{"compound": "Zn5TeSe4", "space_group": "R3m", "method": "r2SCAN", "elastic shear modulus [GPa]": 28.8, "Young's modulus (Y) [GPa]": 74.7, "ν": 0.30, "ρ [g/cm³]": 5.36, "hydrostatic bulk modulus [GPa]": 61.2, "elastic anisotropy (universal index)": 0.77}
{"compound": "Au4Pd2La3", "space_group": "C2/m", "method": "r2SCAN", "elastic shear modulus [GPa]": 13.3, "Young's modulus (Y) [GPa]": 37.7, "ν": 0.42, "ρ [g/cm³]": 11, "hydrostatic bulk modulus [GPa]": 68.8, "elastic anisotropy (universal index)": 3.8}
{"compound": "Fe2Ca2CP2", "space_group": "C2/m", "method": "r2SCAN", "elastic shear modulus [GPa]": 53.4, "Young's modulus (Y) [GPa]": 129, "ν": 0.20, "ρ [g/cm³]": 3.92, "hydrostatic bulk modulus [GPa]": 71.0, "elastic anisotropy (universal index)": 0.65}
{"compound": "RbPbInCl6", "space_group": "P-31c", "method": "r2SCAN+rVV10", "elastic shear modulus [GPa]": 4.5, "Young's modulus (Y) [GPa]": 12.3, "ν": 0.37, "ρ [g/cm³]": 3.51, "hydrostatic bulk modulus [GPa]": 12.1, "elastic anisotropy (universal index)": 5.2}
{"compound": "UMoO6", "space_group": "P21/c", "method": "r2SCAN", "elastic shear modulus [GPa]": 19.4, "Young's modulus (Y) [GPa]": 43.0, "ν": 0.11, "ρ [g/cm³]": 5.37, "hydrostatic bulk modulus [GPa]": 13.2, "elastic anisotropy (universal index)": 3.0}
{"compound": "CuCa8N2", "space_group": "C2/m", "method": "r2SCAN", "elastic shear modulus [GPa]": 14.2, "Young's modulus (Y) [GPa]": 37.1, "ν": 0.31, "ρ [g/cm³]": 2.22, "hydrostatic bulk modulus [GPa]": 32.0, "elastic anisotropy (universal index)": 1.9}
{"compound": "Ca5TiSn4B10O30", "space_group": "P-1", "method": "r2SCAN", "elastic shear modulus [GPa]": 64.3, "Young's modulus (Y) [GPa]": 165, "ν": 0.29, "ρ [g/cm³]": 3.99, "hydrostatic bulk modulus [GPa]": 122, "elastic anisotropy (universal index)": 1.3}
{"compound": "Nb2Se2S", "space_group": "P21/m", "method": "r2SCAN", "elastic shear modulus [GPa]": 48.7, "Young's modulus (Y) [GPa]": 121, "ν": 0.24, "ρ [g/cm³]": 6.28, "hydrostatic bulk modulus [GPa]": 75.9, "elastic anisotropy (universal index)": 0.44}
{"compound": "Pd3ZrSr2As4", "space_group": "P-4m2", "method": "r2SCAN", "elastic shear modulus [GPa]": 30.5, "Young's modulus (Y) [GPa]": 81.8, "ν": 0.34, "ρ [g/cm³]": 6.99, "hydrostatic bulk modulus [GPa]": 86.1, "elastic anisotropy (universal index)": 0.07}
{"compound": "Ca2Ge", "space_group": "Fm-3m", "method": "r2SCAN", "elastic shear modulus [GPa]": 27.0, "Young's modulus (Y) [GPa]": 65.5, "ν": 0.21, "ρ [g/cm³]": 2.75, "hydrostatic bulk modulus [GPa]": 38.2, "elastic anisotropy (universal index)": 0.35}
{"compound": "Sr2GeS4", "space_group": "P21/m", "lab value": "density 3.51 g/cm³ (monoclinic)", "method": "r2SCAN+rVV10", "elastic shear modulus [GPa]": 18.9, "Young's modulus (Y) [GPa]": 49.0, "ν": 0.30, "ρ [g/cm³]": 3.59, "hydrostatic bulk modulus [GPa]": 39.6, "elastic anisotropy (universal index)": 1.8}
{"compound": "ScHf2Sb", "space_group": "Cmcm", "method": "r2SCAN", "elastic shear modulus [GPa]": 50.3, "Young's modulus (Y) [GPa]": 128, "ν": 0.27, "ρ [g/cm³]": 9.47, "hydrostatic bulk modulus [GPa]": 93.3, "elastic anisotropy (universal index)": 0.86}